crystal, symmetry, system, theory, remark, formation energy [eV/atom], expt.
NiAs-type AlAs, "P6_3/mmc, hexagonal", -, HSE06 hybrid DFT, doubtful: it includes the strain energy of another functional's geometry, -0.3, AlAs (F-43m): formation enthalpy -116.32 kJ/mol (298.15 K)
In5NAs3Sb, "R3m, rhombohedral", -, BEEF-vdW, -, 0.0, -
CaCsSCl, "R3m, rhombohedral", -, RPA@r2SCAN, -, -2.2, -
zinc-blende HgS, -, -, r2SCAN meta-GGA, -, -0.2, "formation enthalpy -53.6 kJ/mol (black, cubic)"
CdMg2O3, "P-3m1, trigonal", -, SevenNet-l3i5 (machine-learned potential), -, -2.1, -
wurtz-stannite AgCd2GaSe4, -, -, DFT-LDA, doubtful: it includes the strain energy of another functional's geometry, -0.4, -
MgTa2C, "R3m, rhombohedral", -, vdW-DF2, doubtful: it includes the strain energy of another functional's geometry, -0.3, -
KCdAs, "P4/nmm, tetragonal", -, vdW-DF3-opt2, doubtful: it includes the strain energy of another functional's geometry, -0.5, -
InB4P4Sb, "I-4, tetragonal", -, PET-OMAD-S (machine-learned potential), -, -0.1, -
HfAu4Si, "Cmmm, orthorhombic", -, r2SCAN meta-GGA, -, -0.2, -
Li2SnGeSe4, Cm, -, SevenNet-l3i5 (machine-learned potential), -, -0.7, -
Mg2AuAg, "Fm-3m, cubic", starting from the Fm-3m structure, DFT (PBEsol), -, -0.4, -
Nb4Co3Ir5, "P2/m, monoclinic", -, DFT-LDA, doubtful: it includes the strain energy of another functional's geometry, -0.3, -
KCaI2Br, "Cmcm, orthorhombic", -, SCAN, doubtful: it includes the strain energy of another functional's geometry, -2.1, -
WTi2SiC4, "P3m1, trigonal", -, DFT-LDA, doubtful: it includes the strain energy of another functional's geometry, 0.1, -
Ca2SnSe2S, "Imm2, orthorhombic", -, DFT-LDA, doubtful: it includes the strain energy of another functional's geometry, -1.6, -